Simulation summary

r2SCAN meta-GGA predicts that GaAuS₂ (Cc) has a Vzz(Au) of -45.8 ×10²¹ V/m², an asymmetry parameter of the electric field gradient at Au of 0.28, an Au quadrupolar coupling constant CQ (absolute value) of 606 MHz and a highest-frequency Au NQR line of 307 MHz.

r2SCAN with HSE06 band edges predicts that an Al-on-Si substitution (AlSi) in sanbornite (barium disilicate) has a (+1/0) thermodynamic transition level above the valence band edge of 0.24 eV.

r2SCAN shifted to the HSE06 gap predicts that Ru₂K₄H₇P₄O₁₈ (P2₁/c) has an index of refraction at 589 nm for light polarized perpendicular to the ab-plane of 0.00, a refractive index at 589 nm for light polarized along b of 1.60 and a refractive index for 589 nm light polarised parallel to the a-axis of 1.69.

r2SCAN meta-GGA gives kukharenkoite-(La) (Ba₂LaC₃O₉F) (300 K) a phonon frequency below which 90% of the heat is carried for a grain size of 100 nm of 138 cm⁻¹.

r2SCAN meta-GGA gives Bi₂WY₆ (P-62m) a mean spins by Hirshfeld partitioning (W) of 0.51 μB.

r2SCAN meta-GGA predicts that IrRhW (P2₁/m) has an asymmetry parameter of the electric field gradient at W of 0.22, a Vzz(Ir) of 6.14 ×10²¹ V/m² and an asymmetry parameter of the electric field gradient at Ir of 0.80.

HSE06 with spin–orbit coupling predicts that holes in ZnZrO3 (R-3c) has an absolute Seebeck coefficient S(T = 600 K) at doping level N = 1e+18 cm⁻³ of 792 μV/K, an absolute Seebeck coefficient S(T = 600 K) at doping level N = 1e+19 cm⁻³ of 594 μV/K, an absolute Seebeck coefficient S(T = 600 K) at doping level N = 1e+20 cm⁻³ of 397 μV/K and an absolute Seebeck coefficient S(T = 600 K) at doping level N = 1e+21 cm⁻³ of 215 μV/K.

HSE06 with spin–orbit coupling predicts that holes in Bi₆GeTe₁₀ (R-3m) has a highest power factor normalised by the relaxation time at 300 K of 12 ×10¹⁰ W/(m K² s).